PET-OMat-S (machine-learned potential) run on Ni₆AuHg in P6̄m2 finished: min. optical phonon freq. at Γ (imag. as negative) = 64.98 1/cm
GGA-PBEsol run on cubic strontium zirconate in Pm3̄m finished: min. optical phonon freq. at Γ (imag. as negative) = -79.60 1/cm, mean high-frequency relative permittivity = 4.640, static refractive index n(0) averaged over directions = 2.154, birefringence Δn (ne − no) = 0.000
PET-OMat-S (machine-learned potential) run on NaLaPt₁₀ in P6/mmm finished: min. optical phonon freq. at Γ (imag. as negative) = 37.02 1/cm
GGA-PBE run on ordered Ga₀.₅Al₀.₅P in P3m1, at 2 GPa finished: min. optical phonon freq. at Γ (imag. as negative) = 89.91 1/cm
PET-OMat-S (machine-learned potential) run on WVCN in P2/m finished: min. optical phonon freq. at Γ (imag. as negative) = 152.3 1/cm
PET-OMAD-S (machine-learned potential) run on In2Al8P5Sb5 in Cm finished: min. optical phonon freq. at Γ (imag. as negative) = 35.31 1/cm
PET-OMat-S (machine-learned potential) run on FeCo2Pd4 in R-3m finished: min. optical phonon freq. at Γ (imag. as negative) = 47.16 1/cm
r²SCAN run on AlW in Cmmm finished: min. optical phonon freq. at Γ (imag. as negative) = 62.05 1/cm
PET-MAD-S 1.6+D3(BJ) (machine-learned potential) run on ordered Ga₀.₆₂₅Al₀.₃₇₅Te in P3m1 finished: min. optical phonon freq. at Γ (imag. as negative) = 12.18 1/cm
MACE-MPA-0 (machine-learned potential) run on GaInSiGeO₇ in P1 finished: min. optical phonon freq. at Γ (imag. as negative) = 106.1 1/cm
GGA-PBEsol run on NiAs-type RhBi in P6₃/mmc (remark: doubtful: differences from other cells or methods may come from unequal k-meshes, smearings or other settings) finished: min. optical phonon freq. at Γ (imag. as negative) = 92.91 1/cm
rev-vdW-DF2 run on ordered PbS₀.₂₅Se₀.₇₅ in Pmm2 finished: min. optical phonon freq. at Γ (imag. as negative) = 15.03 1/cm